{"compound": "IGZO", "space_group": "P2/m", "system": "Va_O–Va_O center, with its cations ordered, on the O site with 1 Ga + 3 In neighbours at a mean 2.15 Å and the O site with 1 Ga + 3 In neighbours at a mean 2.15 Å, net spin 1 μB at charge +3 and 0 μB at charge +2", "method": "HISS", "remark": "one charge is never the lowest (negative U); an unsure charge correction; such values missed their lab check", "ΔE_rel at q = +3, initial geometry q = +2 [eV]": 1.18, "Huang–Rhys factor on the q = +3 potential energy surface, starting from the q = +2 structure": 63, "effective phonon energy at charge +3, +3/+2 configuration coordinate [meV]": 16, "ΔE_rel at q = +2, initial geometry q = +3 [eV]": 1.09, "Huang–Rhys factor on the q = +2 potential energy surface, starting from the q = +3 structure": 53, "effective phonon energy at charge +2, +3/+2 configuration coordinate [meV]": 17}
{"compound": "non-crystalline SiO2 carrying 4.1 OH per nm² of surface", "system": "surface O atom (bonded to Si, and to Si of the adsorbate; 0.4 Å below the adsorbate-free surface's top heavy atom) beside the adsorbed product of the step O-H* + SiMe3(OMe) → O-SiMe2(OMe)* + CH4, coverage 0.69 per nm²", "method": "r²SCAN ΔSCF on r²SCAN+rVV10 geometries", "remark": "its lab check passed, but had no case like this; one small patch, and a learned potential made the glass; the surface is metastable, as it has a lower form; the product may have lower forms", "BE(O 1s) relative to E_vac of the surface prior to adsorption (single-line experimental calibration) [eV]": 537.83, "O 1s core-level shift with respect to the substrate line [eV]": -0.37, "O 1s CLS in the initial-state approximation, relative to the substrate peak [eV]": -0.39, "ΔBE_final(O 1s) vs. substrate peak [eV]": 0.02}